Relaxed structures from a DFT study of P on Sb's site at the Ga core of the 30° Shockley partial in GaSb (F-43m)

They can include metastable forms and reference structures, such as a clean host or a free molecule. Learned potentials proposed many of the starting structures, and made any amorphous part.

The defect in the dipole's cell (Ga288PSb287), relaxed in r2SCAN:
576
Lattice="23.1983 -21.2788 1.0439 21.9976 21.2788 -0.9209 0 0 17.3492" pbc="T T T"
Sb 13.515 10.191 -0.389
Ga 16.036 11.081 -0.258
Ga 31.078 11.059 -0.314
Sb 18.605 6.643 -0.196
Sb 26.131 6.623 -0.162
Ga 21.117 7.514 -0.161
Ga 28.626 7.501 -0.221
Sb 21.087 10.168 -0.175
Sb 28.593 10.153 -0.226
Ga 23.594 11.046 -0.17
Sb 16.057 13.753 -0.238
Ga 26.094 14.586 -0.164
Sb 23.71 3.085 -0.075
Ga 18.672 3.989 -0.124
Ga 26.203 3.97 -0.103
Sb 23.594 13.702 -0.132
Ga 18.59 14.602 -0.148
Sb 26.12 17.242 -0.085
Sb 18.658 17.258 -0.058
Ga 21.177 18.157 -0.031
Ga 23.833 0.432 0.055
Ga 16.462 0.452 0.06
Sb 14.019 -0.481 0.15
Ga 14.038 -3.145 0.305
Ga 29.069 -3.095 0.267
Sb 31.691 -7.502 0.436
Sb 34.227 -3.88 0.438
Ga 11.611 -6.831 0.5
Ga 34.207 -6.562 0.54
Sb 11.629 -4.216 0.508
Sb 9.081 -7.587 0.64
Ga 6.609 -3.134 0.773
Ga 36.767 -3.027 0.932
Sb 6.648 -0.455 0.934
Ga 4.211 0.479 1.046
Sb 44.556 -0.452 1.163
Ga 42.068 0.45 1.218
Sb 36.917 -0.379 1.319
Sb 4.564 3.12 1.304
Ga 7.12 3.989 1.375
Sb 7.178 6.651 1.479
Ga 37.317 4.025 1.591
Sb 37.357 6.67 1.643
Ga 9.714 7.502 1.692
Sb 12.359 3.047 1.832
Sb 34.827 3.21 1.824
Ga 32.366 7.551 1.793
Sb 32.345 10.192 1.824
Ga 12.254 11.101 1.755
Ga 14.866 3.981 1.95
Sb 14.81 6.642 1.863
Sb 29.89 6.63 1.936
Sb 17.305 10.193 1.927
Sb 10.366 -0.676 2.007
Ga 29.952 3.975 2.004
Sb 22.375 6.626 2.017
Ga 17.326 7.531 1.953
Ga 24.877 7.504 2.008
Sb 24.843 10.157 1.996
Ga 27.343 11.035 1.952
Ga 19.826 11.058 1.988
Sb 19.836 13.716 2.025
Sb 27.332 13.686 1.985
Ga 22.348 14.599 2.044
Sb 32.514 -0.442 2.139
Sb 19.942 3.096 2.07
Sb 27.467 3.086 2.067
Ga 22.446 3.972 2.081
Sb 22.399 17.256 2.132
Ga 24.906 18.151 2.11
Sb 25.139 -0.454 2.212
Ga 20.099 0.446 2.245
Ga 27.634 0.433 2.168
Ga 22.757 -17.269 2.342
Sb 17.612 -0.448 2.29
Ga 12.735 0.439 2.263
Sb 20.25 -18.168 2.371
Sb 22.827 -14.614 2.426
Ga 25.339 -13.727 2.439
Ga 22.83 -6.641 2.44
Sb 22.772 -3.986 2.371
Ga 17.756 -3.102 2.396
Ga 25.275 -3.106 2.376
Ga 17.845 -13.716 2.487
Sb 17.852 -11.065 2.517
Sb 25.366 -11.069 2.472
Ga 20.349 -10.18 2.471
Ga 27.881 -10.188 2.52
Sb 20.329 -7.526 2.455
Sb 27.875 -7.529 2.494
Ga 15.315 -6.663 2.535
Sb 15.275 -4.008 2.482
Sb 30.352 -3.981 2.481
Ga 32.862 -3.058 2.534
Ga 30.391 -6.64 2.578
Ga 10.338 -3.266 2.615
Ga 34.811 0.692 2.641
Sb 32.94 -11.096 2.686
Ga 12.85 -10.225 2.661
Sb 12.836 -7.582 2.693
Sb 35.474 -7.499 2.742
Ga 7.828 -6.719 2.827
Sb 7.842 -4.074 2.888
Ga 38.006 -6.645 2.98
Ga 8.106 0.451 2.995
Sb 38.059 -3.986 3.071
Ga 40.608 -3.127 3.163
Sb 3.031 -0.458 3.211
Ga 0.553 0.455 3.27
Sb 40.874 -0.473 3.387
Ga 38.408 0.4 3.447
Sb 8.43 3.067 3.53
Sb 38.535 3.084 3.718
Ga 36.117 7.543 3.836
Ga 10.997 3.886 3.924
Sb 10.993 6.577 3.894
Ga 33.625 4.166 3.984
Sb 33.592 6.771 3.978
Ga 13.513 7.505 4.006
Sb 13.515 10.185 3.953
Ga 31.098 11.044 4.021
Sb 18.595 6.642 4.142
Ga 28.639 7.513 4.112
Sb 28.601 10.164 4.109
Ga 16.037 11.069 4.09
Sb 16.056 13.734 4.121
Sb 16.151 3.095 4.163
Sb 31.209 3.088 4.159
Ga 18.665 3.983 4.217
Ga 26.208 3.968 4.232
Sb 26.144 6.623 4.172
Ga 21.11 7.512 4.177
Sb 21.085 10.169 4.16
Ga 23.593 11.051 4.167
Sb 23.601 13.709 4.201
Ga 18.582 14.599 4.199
Ga 26.106 14.594 4.171
Sb 26.154 17.254 4.248
Ga 31.278 0.408 4.319
Sb 23.716 3.087 4.259
Sb 18.635 17.256 4.292
Ga 21.155 18.152 4.316
Sb 28.809 -0.457 4.398
Sb 21.399 -0.448 4.399
Ga 16.295 0.449 4.429
Ga 23.887 0.436 4.376
Sb 23.989 -18.162 4.505
Ga 26.513 -17.263 4.523
Ga 21.512 -3.101 4.531
Sb 13.794 -0.475 4.545
Ga 19.016 -17.273 4.562
Sb 19.081 -14.616 4.639
Sb 26.59 -14.606 4.612
Ga 21.58 -13.726 4.604
Sb 21.597 -11.068 4.637
Ga 24.103 -10.184 4.637
Sb 24.088 -7.528 4.619
Ga 26.598 -6.651 4.648
Ga 19.077 -6.646 4.626
Sb 19.02 -3.992 4.562
Sb 26.544 -3.996 4.57
Ga 14.011 -3.126 4.646
Ga 29.051 -3.101 4.612
Ga 29.115 -13.725 4.68
Sb 29.154 -11.061 4.703
Ga 16.606 -10.187 4.697
Sb 16.584 -7.537 4.689
Sb 14.123 -11.099 4.79
Ga 31.68 -10.178 4.827
Sb 31.696 -7.501 4.772
Ga 11.55 -6.657 4.848
Sb 34.245 -3.879 4.773
Ga 34.217 -6.564 4.872
Sb 11.525 -3.986 4.861
Sb 9.076 -7.584 4.977
Ga 6.667 -3.146 5.103
Ga 36.814 -3.075 5.246
Sb 6.901 -0.477 5.21
Ga 34.901 0.692 5.158
Ga 4.395 0.452 5.336
Sb 44.499 -0.458 5.546
Ga 42.023 0.452 5.622
Sb 4.587 3.11 5.63
Sb 37.19 -0.457 5.665
Ga 7.131 3.98 5.693
Sb 7.188 6.645 5.803
Ga 37.342 4.052 5.91
Sb 37.366 6.689 5.987
Ga 9.72 7.502 6.023
Sb 34.874 3.188 6.069
Ga 12.253 11.105 6.092
Sb 12.321 3.029 6.189
Sb 14.797 6.625 6.208
Ga 32.36 7.563 6.186
Sb 32.344 10.2 6.187
Ga 14.847 3.957 6.296
Ga 29.941 3.982 6.306
Sb 29.884 6.636 6.277
Ga 17.318 7.519 6.297
Ga 24.881 7.501 6.339
Sb 17.303 10.183 6.274
Sb 24.842 10.155 6.33
Ga 27.342 11.029 6.29
Ga 19.825 11.051 6.326
Sb 27.326 13.68 6.327
Sb 32.754 -0.378 6.417
Sb 19.949 3.097 6.403
Sb 27.459 3.086 6.41
Ga 22.451 3.972 6.416
Sb 22.378 6.626 6.351
Sb 19.841 13.709 6.361
Ga 22.353 14.597 6.379
Ga 24.914 18.157 6.435
Ga 20.128 0.446 6.541
Sb 22.407 17.255 6.461
Sb 17.647 -0.453 6.561
Sb 25.102 -0.457 6.584
Ga 27.582 0.433 6.56
Sb 20.24 -18.164 6.719
Ga 22.749 -17.265 6.688
Sb 22.768 -3.988 6.716
Ga 17.758 -3.107 6.72
Ga 25.271 -3.108 6.719
Sb 22.824 -14.609 6.767
Ga 17.855 -13.709 6.823
Ga 25.334 -13.717 6.78
Sb 25.368 -11.059 6.81
Ga 20.352 -10.177 6.813
Sb 20.327 -7.524 6.8
Sb 27.887 -7.516 6.831
Ga 22.828 -6.642 6.783
Sb 15.278 -4.014 6.801
Sb 30.377 -3.957 6.812
Ga 12.568 0.422 6.763
Sb 17.855 -11.059 6.859
Ga 27.885 -10.177 6.86
Ga 15.322 -6.669 6.86
Ga 30.406 -6.622 6.911
Ga 32.892 -3.014 6.858
Sb 32.941 -11.096 7.023
Ga 12.855 -10.237 6.961
Sb 12.842 -7.594 6.957
Sb 35.47 -7.495 7.085
Ga 10.307 -3.261 7.138
Ga 7.822 -6.732 7.171
Ga 38 -6.643 7.334
Sb 7.818 -4.091 7.259
Sb 38.042 -3.981 7.439
Ga 40.587 -3.118 7.517
Sb 3.086 -0.45 7.484
Ga 7.933 0.478 7.496
Ga 0.604 0.456 7.569
Sb 10.288 -0.668 7.748
Sb 40.769 -0.456 7.789
Ga 38.291 0.477 7.941
Sb 8.391 3.091 7.885
Sb 38.508 3.136 8.081
Sb 10.983 6.587 8.236
Ga 36.115 7.548 8.183
Ga 10.975 3.899 8.273
Ga 33.649 3.988 8.302
Sb 33.632 6.648 8.308
Ga 13.508 7.511 8.345
Sb 13.515 10.191 8.29
Sb 28.594 10.151 8.448
Ga 16.038 11.076 8.434
Ga 31.08 11.055 8.365
Sb 16.17 3.09 8.498
Sb 31.177 3.118 8.487
Sb 18.605 6.643 8.479
Sb 26.132 6.621 8.513
Ga 21.117 7.513 8.513
Ga 28.628 7.499 8.455
Sb 21.087 10.168 8.498
Ga 23.594 11.046 8.503
Sb 16.06 13.747 8.47
Sb 23.593 13.703 8.54
Ga 18.591 14.6 8.532
Ga 26.094 14.586 8.509
Ga 31.42 0.479 8.567
Sb 23.711 3.084 8.6
Ga 18.673 3.989 8.55
Ga 26.205 3.969 8.573
Sb 26.12 17.242 8.588
Sb 18.658 17.257 8.619
Ga 21.177 18.157 8.649
Sb 28.926 -0.446 8.699
Ga 23.838 0.431 8.735
Ga 16.462 0.452 8.734
Sb 24.001 -18.161 8.838
Sb 14.019 -0.482 8.824
Sb 21.346 -0.448 8.752
Ga 19.013 -17.27 8.913
Ga 26.524 -17.264 8.85
Sb 26.597 -14.607 8.941
Ga 21.578 -13.724 8.946
Sb 19.004 -3.988 8.902
Sb 26.559 -3.984 8.906
Ga 21.498 -3.101 8.87
Ga 29.071 -3.095 8.946
Sb 19.077 -14.613 8.982
Ga 29.123 -13.734 9.011
Sb 21.602 -11.067 8.976
Sb 29.157 -11.066 9.039
Ga 16.594 -10.191 9.038
Ga 24.108 -10.18 8.977
Sb 16.568 -7.537 9.031
Sb 24.098 -7.523 8.957
Ga 19.062 -6.644 8.966
Ga 26.609 -6.641 8.984
Ga 14.038 -3.146 8.978
Sb 14.099 -11.078 9.133
Sb 31.692 -7.499 9.111
Sb 34.225 -3.87 9.118
Ga 31.68 -10.176 9.163
Ga 11.611 -6.832 9.173
Ga 34.209 -6.555 9.213
Sb 11.629 -4.218 9.181
Sb 9.081 -7.59 9.316
Ga 6.608 -3.134 9.445
Ga 36.774 -3.041 9.608
Sb 6.646 -0.455 9.606
Ga 4.21 0.481 9.718
Sb 44.562 -0.454 9.867
Ga 42.075 0.448 9.94
Sb 4.565 3.122 9.978
Ga 7.121 3.991 10.049
Sb 36.969 -0.408 10.106
Sb 7.18 6.654 10.153
Ga 37.321 4.026 10.306
Sb 37.359 6.671 10.336
Ga 9.716 7.508 10.367
Ga 12.256 11.112 10.432
Sb 12.36 3.047 10.506
Sb 34.837 3.193 10.508
Sb 14.811 6.641 10.538
Ga 32.37 7.544 10.481
Sb 32.346 10.187 10.504
Ga 14.866 3.98 10.624
Sb 29.89 6.63 10.614
Ga 17.328 7.525 10.632
Sb 17.31 10.186 10.61
Ga 27.343 11.034 10.625
Sb 10.365 -0.675 10.675
Sb 19.943 3.095 10.743
Sb 27.468 3.085 10.746
Ga 29.952 3.975 10.685
Sb 22.375 6.626 10.691
Ga 24.877 7.503 10.682
Sb 24.843 10.157 10.669
Ga 19.829 11.055 10.664
Sb 19.842 13.712 10.701
Sb 27.333 13.686 10.658
Ga 22.353 14.596 10.72
Sb 32.539 -0.425 10.825
Ga 22.446 3.972 10.755
Sb 22.403 17.252 10.807
Ga 24.909 18.15 10.785
Sb 25.147 -0.453 10.895
Ga 12.734 0.438 10.936
Ga 20.099 0.445 10.919
Ga 27.645 0.433 10.859
Ga 22.758 -17.268 11.024
Sb 22.772 -3.985 11.047
Sb 17.611 -0.448 10.964
Sb 20.252 -18.168 11.057
Sb 22.829 -14.612 11.103
Ga 25.341 -13.724 11.116
Sb 25.369 -11.066 11.148
Ga 20.35 -10.179 11.147
Sb 20.329 -7.525 11.131
Ga 22.831 -6.64 11.116
Ga 17.755 -3.102 11.07
Ga 25.276 -3.105 11.053
Ga 17.848 -13.716 11.169
Sb 17.853 -11.065 11.195
Ga 27.884 -10.183 11.196
Sb 27.881 -7.523 11.17
Ga 15.315 -6.664 11.21
Sb 15.274 -4.009 11.156
Sb 30.363 -3.972 11.158
Ga 32.874 -3.04 11.223
Ga 12.85 -10.226 11.332
Ga 30.397 -6.631 11.254
Ga 10.338 -3.265 11.287
Ga 34.851 0.676 11.341
Sb 32.943 -11.088 11.361
Sb 12.836 -7.583 11.366
Sb 35.479 -7.482 11.419
Ga 7.828 -6.718 11.5
Sb 7.842 -4.074 11.56
Ga 38.002 -6.611 11.68
Ga 8.108 0.452 11.666
Sb 38.052 -3.935 11.782
Ga 40.615 -3.125 11.841
Sb 3.047 -0.459 11.89
Ga 0.574 0.455 11.956
Sb 40.84 -0.473 12.107
Sb 8.431 3.069 12.203
Ga 38.34 0.337 12.326
Sb 38.52 3.051 12.436
Ga 36.111 7.555 12.514
Ga 10.998 3.887 12.598
Sb 10.995 6.579 12.568
Sb 13.517 10.188 12.626
Ga 33.639 4.135 12.675
Sb 33.599 6.748 12.662
Ga 13.514 7.507 12.68
Ga 31.097 11.047 12.695
Sb 16.151 3.093 12.837
Sb 31.212 3.089 12.84
Sb 18.598 6.636 12.818
Sb 26.142 6.624 12.847
Ga 28.637 7.514 12.788
Sb 21.087 10.167 12.835
Sb 28.6 10.165 12.784
Ga 23.595 11.049 12.841
Ga 16.037 11.072 12.767
Sb 16.06 13.741 12.799
Ga 26.109 14.593 12.845
Sb 23.715 3.087 12.934
Ga 18.666 3.979 12.892
Ga 26.207 3.969 12.908
Ga 21.111 7.511 12.852
Sb 23.604 13.707 12.876
Ga 18.589 14.598 12.874
Sb 26.157 17.252 12.922
Ga 31.323 0.413 13.02
Sb 18.643 17.253 12.967
Ga 21.162 18.147 12.991
Sb 28.842 -0.45 13.085
Sb 21.397 -0.448 13.073
Ga 16.293 0.447 13.103
Ga 23.885 0.437 13.051
Sb 23.998 -18.161 13.183
Ga 26.52 -17.258 13.199
Sb 19.02 -3.991 13.237
Sb 26.548 -3.992 13.245
Ga 21.511 -3.101 13.205
Sb 13.791 -0.476 13.218
Ga 19.006 -17.294 13.25
Sb 19.075 -14.63 13.318
Sb 26.597 -14.6 13.287
Ga 21.575 -13.732 13.281
Sb 21.596 -11.072 13.313
Ga 24.102 -10.185 13.312
Sb 24.089 -7.527 13.294
Ga 19.076 -6.645 13.301
Ga 26.6 -6.648 13.322
Ga 14.01 -3.126 13.32
Ga 29.056 -3.097 13.288
Ga 29.122 -13.715 13.355
Sb 29.164 -11.048 13.378
Ga 16.605 -10.185 13.373
Sb 16.583 -7.535 13.364
Sb 31.718 -7.472 13.446
Sb 14.119 -11.091 13.466
Ga 31.692 -10.156 13.501
Ga 11.548 -6.655 13.521
Ga 34.244 -6.512 13.545
Sb 11.523 -3.984 13.535
Sb 34.296 -3.808 13.454
Sb 9.075 -7.582 13.651
Ga 6.669 -3.145 13.777
Ga 36.857 -2.843 13.949
Sb 6.913 -0.478 13.885
Ga 35.074 0.615 13.851
Ga 4.412 0.453 14.01
Sb 44.516 -0.464 14.224
P 37.174 -0.431 14.306
Ga 42.042 0.44 14.303
Sb 4.593 3.111 14.305
Ga 7.136 3.983 14.367
Sb 7.191 6.649 14.477
Ga 37.341 4.088 14.592
Sb 34.906 3.141 14.749
Sb 37.362 6.714 14.665
Ga 9.723 7.507 14.696
Ga 12.257 11.114 14.763
Sb 12.321 3.028 14.863
Sb 14.798 6.624 14.881
Ga 32.358 7.565 14.856
Sb 17.307 10.178 14.943
Sb 32.342 10.202 14.859
Ga 14.847 3.956 14.97
Ga 29.94 3.983 14.984
Sb 22.378 6.626 15.026
Sb 29.882 6.637 14.952
Ga 17.319 7.515 14.97
Ga 24.88 7.502 15.014
Sb 24.842 10.155 15.005
Ga 19.827 11.049 15.001
Ga 27.341 11.03 14.965
Sb 19.846 13.706 15.036
Sb 27.327 13.68 15.003
Sb 32.833 -0.373 15.104
Sb 19.948 3.095 15.079
Sb 27.458 3.087 15.085
Ga 22.45 3.973 15.091
Ga 22.357 14.594 15.054
Sb 22.412 17.251 15.136
Ga 24.919 18.155 15.11
Sb 17.645 -0.453 15.235
Ga 20.125 0.445 15.215
Ga 27.583 0.433 15.231
Sb 25.103 -0.457 15.255
Sb 20.252 -18.175 15.396
Ga 22.756 -17.265 15.363
Sb 22.826 -14.61 15.442
Sb 22.768 -3.987 15.39
Ga 17.757 -3.106 15.394
Ga 25.27 -3.108 15.392
Ga 12.568 0.422 15.439
Ga 17.857 -13.704 15.499
Ga 25.336 -13.716 15.454
Sb 17.856 -11.056 15.534
Sb 25.369 -11.058 15.484
Ga 20.352 -10.175 15.487
Ga 27.887 -10.175 15.534
Sb 20.328 -7.523 15.474
Sb 27.89 -7.514 15.505
Ga 15.321 -6.667 15.534
Ga 22.828 -6.641 15.457
Sb 15.277 -4.012 15.476
Sb 30.382 -3.954 15.486
Ga 32.895 -3.009 15.533
Ga 12.851 -10.228 15.635
Sb 12.84 -7.587 15.631
Ga 30.41 -6.618 15.584
Sb 32.945 -11.089 15.696
Sb 35.471 -7.482 15.755
Ga 7.822 -6.73 15.845
Ga 10.308 -3.261 15.814
Sb 7.819 -4.089 15.934
Ga 37.988 -6.597 15.984
Sb 38.042 -3.918 16.1
Ga 40.599 -3.11 16.187
Sb 3.103 -0.453 16.155
Ga 0.626 0.455 16.236
Ga 7.937 0.479 16.174
Sb 10.289 -0.668 16.428
Sb 40.713 -0.449 16.424
Ga 38.174 0.405 16.391
Sb 8.392 3.092 16.56
Sb 38.491 3.08 16.718
Ga 10.976 3.9 16.947
Sb 10.984 6.587 16.909
Ga 36.106 7.565 16.856
Ga 33.654 3.985 16.957
Sb 33.63 6.647 16.972
Ga 13.508 7.511 17.017
Ga 31.431 0.472 17.224
Sb 16.17 3.091 17.173
Sb 31.182 3.115 17.157
Sb 21.342 -0.448 17.424
Sb 28.929 -0.446 17.363
Sb 24.009 -18.163 17.51
Ga 26.529 -17.264 17.524
Ga 21.498 -3.101 17.544
Ga 18.995 -17.293 17.575
Sb 26.598 -14.607 17.615
Ga 21.571 -13.732 17.619
Sb 21.599 -11.073 17.649
Sb 24.096 -7.525 17.63
Ga 19.062 -6.643 17.64
Sb 19.004 -3.988 17.576
Sb 26.557 -3.985 17.579
Sb 19.069 -14.628 17.653
Ga 29.125 -13.734 17.685
Sb 29.156 -11.067 17.712
Ga 16.593 -10.187 17.711
Ga 24.105 -10.183 17.65
Sb 16.567 -7.535 17.704
Ga 26.608 -6.643 17.657
Sb 14.095 -11.066 17.807
Ga 31.679 -10.179 17.837
